Computed values

## In₅RhLa (space group P4/mmm, #123)
r2SCAN results
resistivity temperature coefficient α at 300 K: 0.35 % per K
ρ(77 K): 2.8 μΩ-cm
ρ_wire (8 nm, 300 K, best of three axes): 29 μΩ-cm
300 K current-weighted mean free path of conduction electrons: 14 nm
Drude momentum relaxation time at 300 K: 15 fs
electronic contribution to the thermal conductivity at 300 K (Wiedemann–Franz law): 52 W/mK

## HoPtSi (space group Pnma)
r2SCAN results
resistivity temperature coefficient α at 300 K: 0.36 % per K
ρ(77 K): 5.8 μΩ-cm
ρ_wire (8 nm, 300 K, best of three axes): 33 μΩ-cm
300 K current-weighted mean free path of conduction electrons: 6.2 nm
Drude momentum relaxation time at 300 K: 8.5 fs
electronic contribution to the thermal conductivity at 300 K (Wiedemann–Franz law): 23 W/mK

## Ni2ZrSb (space group P63/mmc)
r2SCAN results
resistivity temperature coefficient α at 300 K: 0.36 % per K
ρ(77 K): 9.4 μΩ-cm
ρ_wire (8 nm, 300 K, best of three axes): 59 μΩ-cm
300 K current-weighted mean free path of conduction electrons: 4.0 nm
Drude momentum relaxation time at 300 K: 8.8 fs
electronic contribution to the thermal conductivity at 300 K (Wiedemann–Franz law): 13 W/mK

## molybdenum monophosphide (MoP) (space group Pnma, #62)
r2SCAN results
resistivity temperature coefficient α at 300 K: 0.39 % per K
ρ(77 K): 4.7 μΩ-cm
ρ_wire (8 nm, 300 K, best of three axes): 44 μΩ-cm
300 K current-weighted mean free path of conduction electrons: 4.0 nm
Drude momentum relaxation time at 300 K: 9.6 fs
electronic contribution to the thermal conductivity at 300 K (Wiedemann–Franz law): 17 W/mK

## ε-tungsten hemicarbide
PBEsol+SOC results
resistivity temperature coefficient α at 300 K: 0.38 % per K
ρ(77 K): 8.4 μΩ-cm
ρ_wire (8 nm, 300 K, best of three axes): 59 μΩ-cm
300 K current-weighted mean free path of conduction electrons: 2.4 nm
Drude momentum relaxation time at 300 K: 4.9 fs
electronic contribution to the thermal conductivity at 300 K (Wiedemann–Franz law): 15 W/mK

## RhRu₃La₂Si₄ (space group P-4m2, #115)
r2SCAN results
resistivity temperature coefficient α at 300 K: 0.38 % per K
ρ(77 K): 3.2 μΩ-cm
ρ_wire (8 nm, 300 K, best of three axes): 25 μΩ-cm
300 K current-weighted mean free path of conduction electrons: 8.3 nm
Drude momentum relaxation time at 300 K: 14 fs
electronic contribution to the thermal conductivity at 300 K (Wiedemann–Franz law): 32 W/mK

## GaRhV₆ (space group Pm-3, #200)
r2SCAN results
resistivity temperature coefficient α at 300 K: 0.38 % per K
ρ(77 K): 10 μΩ-cm
ρ_wire (8 nm, 300 K, best of three axes): 110 μΩ-cm
300 K current-weighted mean free path of conduction electrons: 1.7 nm
Drude momentum relaxation time at 300 K: 6.1 fs
electronic contribution to the thermal conductivity at 300 K (Wiedemann–Franz law): 7.6 W/mK

## Al₄HfC₄ (space group P-3m1, #164)
r2SCAN results
resistivity temperature coefficient α at 300 K: 0.47 % per K
ρ(77 K): 10 μΩ-cm
ρ_wire (8 nm, 300 K, best of three axes): 110 μΩ-cm
300 K current-weighted mean free path of conduction electrons: 6.4 nm
Drude momentum relaxation time at 300 K: 15 fs
electronic contribution to the thermal conductivity at 300 K (Wiedemann–Franz law): 6.7 W/mK